Simulation summary

alpha-quartz SiO₂ [P3₂21], Sb incorporated on the Si sublattice (Sb_Si), charge 0, spin 1/2, about C1 symmetry, nucleus: O with 1 Si at 1.63 Å and 1 Sb at 1.99 Å, 1.99 Å from the atom with the most spin / r²SCAN on HSE06 geometries / atomic spin population (Voronoi partitioning): 0.242 electrons
amorphous InGaZnO₄ with a low mass density of 5.24 g cm⁻³, Ga atom (bonded to 4 O; 4.00 Å from the defect) at an O vacancy (charge 0; the missing O was bonded to 2 Ga and 2 Zn; nearest metals Ga at 1.5 Å, Ga at 1.6 Å, Zn at 2.5 Å, Zn at 3.3 Å and Zn at 3.6 Å) / DFT (r2SCAN) (remark: such values missed their lab check; a learned potential made the glass) / C_Q(⁷¹Ga): 21.8 MHz / EFG asymmetry parameter η: 0.64
clean Si(001)-(2×1), reaction Si3H8(g) → Si3H7* + H* (dissociative adsorption) at neighbouring atoms of two dimers in one row (bare Si and bare Si), 2.36 nm² surface cell / r²SCAN+rVV10 (remark: not checked against measurements; other bonds change too) / reaction energy relative to the separated reactants: -3.84 eV
reaction MoCp(CO)2(NO)* → Mo(CO)2(NO)* + (Cp)* on Mo(110) precovered with 11.4 H per nm², surface cell area 1.75 nm² / harmonic transition-state theory on rev-vdW-DF2 (remark: this method missed its lab check on clean surfaces' barriers; an adsorbed state may be short-lived; DFT didn't follow the whole path; may be too fast, as any rise to the separated fragments isn't counted) / log10 of the forward rate constant in s⁻¹ at 200 °C: -31.6 / log10 of the forward rate constant in s⁻¹ at 300 °C: -23.7 / log10 of the forward rate constant in s⁻¹ at 400 °C: -18.1
Ti2AlC [P63/mmc], B trapped at a vacancy of Al, B next to 4 Al and 4 Ti, including the vacancy's formation, B taken from B2H6 with release of H2, removed Al referred to the pure element / r²SCAN+rVV10 on rescaled r²SCAN geometries (remark: not checked against measurements) / energy of solution ΔE_sol (ZPE not included): 2.42 eV / E_sol incl. r2SCAN ZPE: 2.02 eV
adlayer of RuCp on Ru(10-15), surface cell area 1.69 nm² / rev-vdW-DF2 (remark: not checked against measurements) / adsorbate formation energy averaged over the layer, 0.6 nm⁻², with chemical potentials set by Ru(s), CH₄(g) and H₂(g): 3.85 eV / adsorbate formation energy averaged over the layer, 1.2 nm⁻², with chemical potentials set by Ru(s), CH₄(g) and H₂(g): 3.91 eV / adsorbate formation energy averaged over the layer, 1.8 nm⁻², with chemical potentials set by Ru(s), CH₄(g) and H₂(g): 4.00 eV / adsorbate formation energy averaged over the layer, 2.4 nm⁻², with chemical potentials set by Ru(s), CH₄(g) and H₂(g): 4.07 eV / adsorbate formation energy averaged over the layer, 3.0 nm⁻², with chemical potentials set by Ru(s), CH₄(g) and H₂(g): 4.34 eV / adsorbate formation energy averaged over the layer, 3.5 nm⁻², with chemical potentials set by Ru(s), CH₄(g) and H₂(g): 4.52 eV
hydroxylated m-HfO₂(1̄11) with 2.3 terminal and 2.3 bridging OH groups per nm², reaction O-H* + SiMe3(NMe2) → O-SiMe3* + HNMe2 (first ligand exchange), 1.31 nm² surface cell / RPBE//r²SCAN+rVV10 (remark: not checked against measurements; other bonds change too) / overall reaction energy, from separated reactants to separated products: -0.36 eV / reaction energy from separated reactants to adsorbed products, before desorption: 0.13 eV / desorption energy of the gas-phase product: -0.49 eV
gas-phase fragmentation of Si₂H₄⁺ to H⁺ and neutral Si₂H₃, parent molecule: disilene / ωB97M-V//ωB97X-D3(BJ) (remark: not checked against measurements) / fragmentation energy at 0 K: 8.89 eV
gas-phase oxidative addition Rh(C2H4)(acac) + NH3 → RhH(C2H4)(acac)(NH2), acac: acetylacetonate / ωB97X-D3(BJ) / r_N–H (broken bond, product geometry): 2.73 angstrom / product Mayer bond order for the broken nitrogen–hydrogen bond: 0.04 / newly formed Rh–N bond distance in the product: 1.93 angstrom / BO_Mayer(Rh–N) of the new bond in the product: 1.04 / newly formed Rh–H bond distance in the product: 1.50 angstrom / BO_Mayer(Rh–H) of the new bond in the product: 0.93
rupture of the silicon–silicon bond in a Si(OH)₃-SiH₃ cluster representing silicon by HF together with H₃O⁺ in aqueous medium, reactants plus 3 explicit H2O, preformed etchant complex conc. 1 M, associative mechanism / ωB97M-V/SMD//B3LYP-D4 (remark: this method missed its lab check) / activation free energy at 25 °C (largest rise from the reactants or any earlier minimum): 94.3 kJ mol⁻¹ / log10 of the pseudo-first-order Eyring rate constant per bond in s⁻¹ at 25 °C and 1 mol/L preassociated etchant: -3.7
clean TiN(100), full inhibitor layer of 1-hexyne (bound by BuCCH → C6H9* + ½ H2), 5.6 molecules per nm² in a 1.78 nm² surface cell / r²SCAN+rVV10 (remark: its electronic state is in doubt; the full layer is unfavourable at 200 °C and 100 Pa) / Φ: 3.55 eV
amorphous In2O3, H atom (neighbours In at 1.82 Å (which has 5 O), In at 2.03 Å (5 O); nearest O at 2.73 and 2.78 Å) at interstitial H (charge -1; as H on metal; nearest metals In at 1.8 Å, In at 2.0 Å, In at 3.1 Å, In at 3.4 Å and In at 3.4 Å) / LAK on r²SCAN geometries (remark: such values missed their lab check, which had only other elements; a learned potential made the glass; usually not the lowest form at this charge; includes a lasting rearrangement of the glass) / ²H quadrupolar coupling constant (C_Q): 0.070 MHz / EFG asymmetry parameter η: 0.06
Si-terminated bare CoSi₂(111) surface (outermost trilayer Si-Co-Si), F atom (in BF2; bonded to B; one of 2 alike) of reacted BF3 (split into BF2 (on Co) and F (on Si)), adsorbed at a surface density of 0.91 × 10¹⁴ per cm² / PBEsol ΔSCF on r²SCAN+rVV10 geometries (remark: not checked against measurements; other products may be lower) / F 1s core-level shift (CLS) from F bound to B in gas-phase BF₃ after conversion to the vacuum scale by adding the adsorbate-free surface's work function: -4.05 eV
decomposition of surface-bound COOH to surface-bound CO₂ and hydrogen adatom on Rh(111) / r²SCAN+rVV10//rev-vdW-DF2 (remark: the same calculation in rev-vdW-DF2 missed its lab check; the slab's lower magnetic state isn't used) / forward barrier E_a,fwd, referenced to the adsorbed reactant: 1.05 eV
gaseous AsH2I⁻, doublet, anion of: iodoarsine / ωB97X-D3(BJ) / E_ZPE: 0.385 eV
CH₂N* dissociation to HCN* + H* over the hexagonal MoSi₂(101̄1) surface with Si termination / optB88-vdW//rev-vdW-DF2 (remark: the same calculation in rev-vdW-DF2 missed its lab check) / forward barrier E_a,fwd, referenced to the adsorbed reactant: 0.85 eV